Within DFT (LDA), Rb4SSe (R-3m) (remark: doubtful) is found to have a hole effective mass (harmonic mean over directions) of 2.422 m_0.

Ba4AsTe2I (I4/mmm) was studied in DFT (r2SCAN), where its hole effective mass (harmonic mean over directions) equals 0.566 m_0.

BaBiAsB2O7 (R3) was studied in r²SCAN+D3(BJ)-ATM (remark: doubtful), where its hole effective mass (harmonic mean over directions) equals 2.484 m_0.

Within hybrid DFT (HSE06), Ba4SnGe3O12 (P1) is found to have a hole effective mass (harmonic mean over directions) of 3.394 m_0 and a mixing energy relative to BaGeO3 and BaSnO3 in the P212121 structure of 16.16 meV atom⁻¹.